Computed values

HfB12 [Fm-3m] | r²SCAN | mean onsite force constant of the hafnium atoms: 79 N/m | mean onsite force constant of the boron atoms: 342 N/m
ZnNiSnO4 [Imma], at 300 K | r2SCAN+U | cutoff frequency for 50% of the phonon heat transport: 62 cm^-1 | cutoff frequency for 90% of the phonon heat transport: 129 cm^-1